Computed values

## otherwise H-covered Ge(001)-2×1, reaction CH3* + H* → CH4(g) (recombinative desorption) at the two atoms of one dimer (Ge-CH3 and Sn-H), 2.56 nm² cell
transition-state theory on HSE06-D3(BJ)//r²SCAN+rVV10 with a ωB97M-V cluster correction results
remark: r2SCAN+rVV10 missed its lab check on barriers; the surface rearranged as it relaxed
common logarithm of the reaction rate constant over the barrier (s⁻¹) at T = 300 °C: -6.9
common logarithm of the reaction rate constant over the barrier (s⁻¹) at T = 400 °C: -3.8
common logarithm of the reaction rate constant over the barrier (s⁻¹) at T = 500 °C: -1.6

## α-cristobalite SiO2(101) with 4.9 single silanols per nm², reaction O-SiH2(OH)* + H2O → O-SiH(OH)2* + H2 (co-reactant's ligand exchange; following O-H* + SiH2(NEt2)2 → O-SiH2(NEt2)* + HNEt2 and then O-SiH2(NEt2)* + H2O → O-SiH2(OH)* + HNEt2; the grafted Si is bonded to one O of the surface), 1.63 nm² cell
transition-state theory on HSE06-D3(BJ)//r²SCAN+rVV10 with a ωB97M-V cluster correction results
remark: r2SCAN+rVV10 missed its lab check on barriers; a higher saddle may lie on the way
log10 of the rate constant (s⁻¹) for reaction from the adsorbed state at 300 °C: -2.7
log10 of the rate constant (s⁻¹) for reaction from the adsorbed state at 400 °C: -0.7

## β-Si3N4(0001) with 6.0 NH2 and 6.0 NH per nm², etch step (*N)2(*NH)Si(OCH3) + HF(g) → (*N)2(*NH)SiF + CH3OH(g) (HF replacing OCH3), 1.50 nm² cell
transition-state theory on RPBE//r²SCAN+rVV10 results
remark: r2SCAN+rVV10 missed its lab check on barriers
log10 of the rate constant in s⁻¹ for reaction from the adsorbed state at 25 °C: -23.8
log10 of the rate constant in s⁻¹ for reaction from the adsorbed state at 250 °C: -8.5
log10 of the rate constant in s⁻¹ for reaction from the adsorbed state at 600 °C: -0.3

## otherwise H-passivated Ge(001)-2×1 surface, reaction SiH2CH3* + H* → SiH2* + CH4(g) (elimination from an adsorbed fragment; the group's CH3 leaves with the other site's H) at the two atoms of one dimer (Ge-SiH2CH3 and Ge-H), 2.56 nm² surface cell
transition-state theory on HSE06-D3(BJ)//r²SCAN+rVV10 results
remark: not checked against measurements
log10 kIS→TS (k in s⁻¹, IS = start of the path) at 300 °C: -8.9
log10 kIS→TS (k in s⁻¹, IS = start of the path) at 400 °C: -5.7
log10 kIS→TS (k in s⁻¹, IS = start of the path) at 500 °C: -3.3

## α-Al2O3(0001) bearing 5.1 terminal OH and 5.1 bridging OH per nm² (hydroxylated), reaction O-H* + InMe3 → O-InMe2* + CH4 (first ligand exchange), 1.37 nm² supercell
transition-state theory on rev-vdW-DF2//r²SCAN+rVV10 results
remark: r2SCAN+rVV10 missed its lab check on barriers
log10 of the rate constant (s⁻¹) for reaction from the adsorbed state at 300 °C: 9.3
log10 of the rate constant (s⁻¹) for reaction from the adsorbed state at 400 °C: 9.8

## F-terminated Si0.5Ge0.5(100)-(2×1) surface with one F per dimer atom, etch step (*Ge)2(*SiF)GeF + HF(g) → (*Ge)2GeF2 + *SiHF (HF breaking the Ge-Si dimer bond), 1.22 nm² surface cell
transition-state theory on HSE06-D3(BJ)//r²SCAN+rVV10 results
remark: r2SCAN+rVV10 missed its lab check on barriers; one random arrangement of the alloy
log10 of the rate constant (s⁻¹) from the adsorbed state at 25 °C: -15.0
log10 of the rate constant (s⁻¹) from the adsorbed state at 250 °C: -3.1
log10 of the rate constant (s⁻¹) from the adsorbed state at 600 °C: 3.3

## otherwise unpassivated Si(001)-(2×1), reaction SbH2* → SbH* + H* (decomposition of an adsorbed fragment; the group's H moves to a surface Si atom that is three or more bonds from its site, and its Sb atom bonds to a surface Si atom that is bonded to its site) at the two atoms of one dimer (Si-SbH2 and Si-H), 2.36 nm² surface cell
transition-state theory on r²SCAN+rVV10 results
remark: this method missed its lab check on barriers; a bare dimer is flat rather than buckled in some state; a spin crossing wasn't calculated; its electronic state is in doubt; the forward barrier counts from a state in which a bond has already changed
log10 of the rate constant in s⁻¹ from an intermediate at 400 °C: 7.4
log10 of the rate constant in s⁻¹ from an intermediate at 600 °C: 8.6
log10 of the rate constant in s⁻¹ from an intermediate at 800 °C: 9.3
log10 of the rate constant in s⁻¹ from an intermediate at 1000 °C: 9.8